Calculated properties

According to rev-vdW-DF2, the reaction Hf(cyclo[CCHCHCHCH])Cp(NH)* → Hf(cyclo[CCHCHCHCH])(NH)* + (Cp)* on Hf/N-terminated HfN(100) has a Hf-C distance in the transition state (breaking bond) of 3.16 Å, a magnitude of the transition state's imaginary frequency (rigid slab) of 125 cm-1, a net Bader charge on the adsorbate in the transition state of -1.39 e and a zero-point correction to the forward barrier of -0.05 eV. At the rev-vdW-DF2 level, the reaction Hf(MeCp)* → Hf* + (MeCp)* on Si-terminated HfSi(210) (axes b < c < a) (remark: a much lower path may exist) shows a Hf-C distance in the transition state (breaking bond) of 3.35 Å, a magnitude of the transition state's imaginary frequency (rigid slab) of 68 cm-1, a net Bader charge on the adsorbate in the transition state of -0.05 e and a zero-point correction to the forward barrier of -0.05 eV.